Task: estimate the HSE06-D3(BJ)//r²SCAN+rVV10 result for the etch step *Ta + *OH + HF(g) + H2O(g) → *Ta-F + H2O(g) + H2O(g) (HF turning OH into H2O, with H2O as the proton's relay) on amorphous Ta2O5 surface with a coverage of 4.7 OH/nm² (at a site with one Ta that starts bonded to O at 1.88, O at 1.89, O at 1.90, O at 1.91 and O at 2.05 Å, 1.27 nm² cell) (remark: not checked against measurements; one patch of a glass that a learned potential made; the surface is metastable, as it has a lower form).
Answer: ΔE_ads of the co-adsorbed reactant pair (negative if favorable) -1.44 eV, ΔE (separated reactants → separated products) -0.36 eV, ΔE_rxn (separated reactants → separated products, best site found) -0.53 eV and reaction energy from separated reactants to adsorbed products -1.82 eV

Task: estimate the r2SCAN result for an O atom (bonded to 1 Ga and 3 Zn; 3.90 Å from the defect) at interstitial H (charge -1; as a hydroxyl; nearest metals Ga at 2.2 Å, Ga at 2.2 Å, Zn at 2.4 Å, Ga at 2.9 Å and Ga at 3.1 Å) in a-GaZnO (Ga:Zn = 2:1) (remark: such values missed their lab check; a learned potential made the glass; metals trap two of the electrons).
Answer: ¹⁷O C_Q -1.54 MHz and ηQ 0.36

Task: estimate the rev-vdW-DF2 result for the transition state for diffusion of C into the Si-terminated MnP-type RhSi(011) surface (b shortest, c longest axis, 1.3 C atoms/nm², between the most stable site up to 2.15 Å below the surface and the most stable one 2.15–4.3 Å below).
Answer: vertical position of C above the clean surface's outermost atoms -4.42 Å, C–Si nearest-neighbour distance 2.02 Å, C–Rh nearest-neighbour distance 2.09 Å and atoms-in-molecules (AIM) charge of carbon -1.38 e

Q: What does CCSD(T)//ωB97X-D3(BJ) give for the gas-phase reaction Pt(CH3)2(CO)2 + CH3OH → Pt(CH3O)(CH3)(CO)2 + CH4 (remark: the same calculation in ωB97M-V missed its lab check on activation energies; its basis overbinds saddles with such heavy atoms, so the barrier is probably too low)?
A: The activation enthalpy at 298 K relative to the separated reactants on the singlet surface is 163.2 kJ mol⁻¹.

Q: What does ωB97M-V/SMD//B3LYP-D4 give for the fourth transition state in the aqueous cleavage of the Si-N bond of Si(NH2)F2-N(SiH3)2 (a cluster model of silicon nitride) by HF with H3PO4 (3 further explicit waters, etchant at 1 mol/L, its parts already together, associative path; at this point: Si-N breaks)?
A: The Wiberg bond index of the Si–N bond to the leaving group is 0.03, the partial charge on the central Si from IAO population analysis is 2.00 e and the intrinsic atomic orbital (IAO) charge of the departing nitrogen is -1.18 e.

Q: What does rev-vdW-DF2 give for the reaction SiN(CH3)2* + H* → HN(CH3)2* + Si* on Sc/Si-terminated ScSi(010) (axes c < a < b) (remark: a lower path, on which other bonds change too, may exist)?
A: The TS N···Si distance (bond cleavage) is 1.97 Å, the d(N–H) at the transition state for the incipient bond is 1.41 Å, the absolute value of the transition-state imaginary frequency, frozen slab is 1278 1/cm, the net adsorbate charge at the transition state from Bader analysis is -0.88 e and the ΔE_ZPE‡ for the forward reaction is -0.03 eV.

Task: estimate the r2SCAN result for hafnium-site tungsten adjacent to a hydrogen interstitial in hafnium zirconate (Pc) (polar orthorhombic phase, Hf and Zr in alternate (001) planes, charge -2, C1 symmetry, local vibrational mode: the 3rd highest of 3) (remark: may lie within the host's longitudinal optical band).
Answer: proportion of the vibrational mode's kinetic energy localised on the hydrogen of the defect 0.70, kinetic energy fraction of the mode localized on an O atom near the defect 0.12 and modal KE fraction (O neighbour, 2.12 Å from defect H) 0.02

Task: estimate the r²SCAN+rVV10//rev-vdW-DF2 result for the reaction RhCp(CO)2* + O* → Rh(CO)2* + cyclo[CH(O)CHCHCHCH]* on Rh(211) (remark: this method puts whole depositions too far uphill; a bond is so stretched that an adsorbate may be little more than its pieces; the slab's lower magnetic state isn't used).
Answer: reaction energy at infinite separation of the adsorbed species 0.74 eV

Q: What does r²SCAN+rVV10 give for the band of the Si-O stretch of O bonded to Hf and Si (mixed with the Hf-O stretch of O bonded to Hf and Si; one mode per cell) at the reacting site after the step Hf-O-H* + Zr(NMe2)4 → Hf-O-Zr(NMe2)3* + HNMe2 (earlier: HfCl4 binds at O-H and loses Cl as HCl, then H2O replaces the grafted group's Cl with OH, releasing HCl (three times)) on alpha-cristobalite SiO2 (101) surface carrying 4.9 × 10¹⁴ single silanols/cm² (supercell cross-section 1.6 nm²) (remark: not checked against measurements; the product may have lower forms)?
A: The IIR per cell (E ⊥ surface) is 280 km/mol.

Q: What does TASK on r²SCAN geometries give for GaP (F-43m) with Zn on 6.25% of the Ga sites (1.5×10²¹ cm⁻³) (periodic array of neutral dopants, at the undoped r2SCAN lattice, no spin-orbit coupling) (remark: not checked against measurements)?
A: The v_doped/v_undoped (band velocity at the Fermi surface, supercell folding corrected) is 0.98, the Fermi-surface spectral weight of the unfolded band is 86 %, the site-projected band weight on Zn (Fermi surface) is 5.1 % and the projected weight of the undoped band on the atom to be replaced, at the Fermi surface is 1.7 %.

Q: What does r2SCAN give for a Ga atom (bonded to 4 O at 1.82 to 1.86 Å) in amorphous In-Ga oxide (In:Ga = 2:1) (defect-free, quenched sample 6) (remark: such values missed their lab check; a learned potential made the glass; the sign means little, as η is near 1)?
A: The gallium-71 quadrupolar coupling C_Q is 4.5 MHz and the ηQ is 0.98.

Task: estimate the LAK on r²SCAN geometries result for an O atom (bonded to 2 In and 2 Zn; 2.82 Å from the defect) at interstitial H (charge -1; as H on metal; nearest metals Zn at 1.6 Å, In at 1.8 Å, Zn at 2.3 Å, Zn at 3.3 Å and In at 3.4 Å) in amorphous In-Zn oxide (In:Zn = 1:2) (remark: such values missed their lab check; a learned potential made the glass; usually not the lowest form at this charge).
Answer: ¹⁷O C_Q 1.71 MHz

Q: What does DD-RSH-CAM give for selenium-site antimony in MgZn3Se4 (P-43m) (ordered phase of the alloy) (remark: this method missed its lab check)?
A: The (+4/+3) level relative to the valence band maximum is 0.47 eV, the (+4/+3) level's depth below the conduction band minimum is 2.90 eV, the (+3/+1) level relative to the valence band maximum is 0.72 eV, the (+3/+1) level's depth below the conduction band minimum is 2.66 eV, the (+1/0) level relative to the valence band maximum is 0.96 eV and the (+1/0) level's depth below the conduction band minimum is 2.41 eV.

Q: What does PBE0-D3(BJ)//ωB97X-D3(BJ) give for the gas-phase oxidative addition Rh(MeCp) + CH3OH → RhH(CH3O)(MeCp) (remark: the same calculation in ωB97M-V missed its lab check on activation energies)?
A: The Δ‡H at 298 K (triplet PES, referenced to separated reactants) is 26.9 kJ mol⁻¹.

Task: estimate the PBEsol on HSE06 geometries result for nitrogen-site arsenic adjacent to gallium-site manganese in gallium mononitride (charge 0, spin 2, about C3v symmetry, nucleus: Ga with 4 N at 1.92 to 1.96 Å, 3.26 Å from the atom with the most spin, mean of 6 alike) (remark: the isotropic part lacks core polarization).
Answer: ⁶⁹Ga isotropic hyperfine coupling 23.1 MHz and ⁶⁹Ga anisotropic hyperfine parameter b (A∥ = a + 2b) 1.15 MHz

Task: estimate the binary-encounter-Bethe (BEB) theory on G0W0 levels//ωB97X-D3(BJ) result for gaseous Si(OH)(OMe)2 (name: hydroxodimethoxosilicon) (remark: this method missed its lab check).
Answer: maximum total electron ionization cross section σ_max 14.4 Å²

Q: What does r2SCAN give for molybdenum-site palladium in molybdenum hemicarbide (Pbcn)?
A: The QTAIM atomic charge q(Pd) is -0.14 e, the magnetic moment on the Pd atom is 0 μB, the relaxation volume is 0.5 Å3 and the d_min(Pd-C) is 2.12 Å.

Q: What does TASK give for N on O's site near the interface of amorphous SiO2 on amorphous InGaZnO4 (1.3 Å into the amorphous SiO2 from interface 1, at a site bonded to 2 Si + 1 Zn) (remark: one site in one model; shallow levels aren't counted)?
A: The thermodynamically stable charge state with EF at the valence band maximum of amorphous InGaZnO4 is 0.00 e and the q(EF = E_CBM), a-InGaZnO4 is -1 e.

Task: estimate the HSE06 result for aluminum-site lanthanum adjacent to aluminum-site lanthanum in alpha-aluminum(III) oxide (R-3c) (ground-state structure at each charge state q) (remark: not checked against measurements).
Answer: (+1/0) level relative to the valence band maximum 1.09 eV, d(ET − EV)/dp, +1/0 level 0 meV/GPa and pressure derivative of the (+1/0) level depth below the conduction-band minimum 52 meV/GPa

Q: What does optB88-vdW//rev-vdW-DF2 give for the elementary step Si3H8* → SiH3SiHSiH3* + H* on the Cl-precovered (8.9 per nm²) Si-terminated IrSi(011) surface, axes b < a < c (cell cross-section 1.57 nm^2) (remark: the same calculation in rev-vdW-DF2 missed its lab check on clean surfaces' barriers)?
A: The ETS − EIS, with the adsorbed reactant as initial state is 0.78 eV.

Q: What does r²SCAN+rVV10 give for Zn/Si co-substituted wurtzite GaN with cation-site fractions of 8.33% Zn and 8.33% Si (biaxially strained (-2%) (0001) film, single Ga40Zn4Si4N48 SQS, coherent polarization reversal through the layered hexagonal phase) (remark: not checked against measurements)?
A: The switching barrier Eb is 653.2 meV per formula unit, the energy difference between the reversed and initial states at fixed dopant positions is 0.9 meV per formula unit and the half the switched polarization along c is 144.2 μC/cm2.

Q: What does HSE06 on r²SCAN geometries give for a Ga atom (bonded to 4 O; 2.82 Å from the defect) at an O vacancy (charge +2; the missing O was bonded to 2 In, 1 Ga and 1 Zn; nearest metals Zn at 2.0 Å, Ga at 2.5 Å, In at 2.6 Å, In at 2.7 Å and Ga at 2.8 Å) in amorphous oxide with a metal composition of In:Ga:Zn = 2:1:2 (remark: such values missed their lab check; a learned potential made the glass)?
A: The gallium-71 quadrupolar coupling C_Q is 15.2 MHz.

Task: estimate the ωB97M-V//ωB97X-D3(BJ) result for the protolysis of Ru(Et)Cp(CO)2 with CH3SH in the gas phase, yielding Ru(C2H5)(CH3S)(CO)2 + CpH.
Answer: Eckart transmission coefficient for the highest-energy transition state at 100 °C 1, Eckart transmission coefficient for the highest-energy transition state at 200 °C 1, Eckart transmission coefficient for the highest-energy transition state at 300 °C 1 and Eckart transmission coefficient for the highest-energy transition state at 400 °C 1

Q: What does G0W0@ωB97X-D3(BJ)//ωB97X-D3(BJ) give for gaseous TaEt (name: ethyltantalum) (remark: not checked against measurements)?
A: The binding energy of occupied level 7, counted from the highest, with levels of like energy grouped is 14.6 eV, the binding energy of occupied level 8, counted from the highest, with levels of like energy grouped is 15.3 eV, the binding energy of occupied level 9, counted from the highest, with levels of like energy grouped is 20.0 eV and the binding energy of occupied level 10, counted from the highest, with levels of like energy grouped is 23.9 eV.